We ran vdW-DF2 on GeSiW [P4/mmm] and found that its softest optical mode frequency at q = 0 (negative if unstable) is 104.0 cm-1.
We ran PET-MAD-S 1.6 (machine-learned potential) on AlIn3Mg2Y6 [I4mm] (on the lattice of Y6Zn2AlIn3) and found that its softest optical mode frequency at q = 0 (negative if unstable) is 62.73 cm-1.
We ran hybrid DFT (HSE06) on NaO6Pb2Sc [R3] (+1% biaxial strain in the (10-10) plane) and found that its calculated E_gap is 1.92 eV.
We ran MACE-MPA-0 (machine-learned potential) on La2NiZn [R3m] (remark: doubtful: it relaxed to a cell whose proportions differ from the given one's by over 8%) and found that its elastic tensor component C44 is 18.77 GPa, its Hill-averaged Poisson ratio is 0.325, its longitudinal wave speed c_L in a polycrystal is 2.991 km s⁻¹, its aggregate shear-wave velocity V_S is 1.525 km s⁻¹ and its elastic Debye temperature θ_D is 176.6 K.